Simulation summary

Calculations on the (V_Ga + N_As) complex in zincblende GaAs (charge -2, spin 1/2, about C1 symmetry, nucleus: As with 3 Ga at 2.43 to 2.47 Å, 3.52 Å from the atom with the most spin) with HSE (remark: the isotropic part lacks core polarization; in a test radical the isotropic part was over 25% off the all-electron value) yield a ⁷⁵As isotropic hyperfine coupling constant a_iso of 389 MHz and an axial hyperfine interaction parameter b for ⁷⁵As (where A∥ = a + 2b) of 77.1 MHz.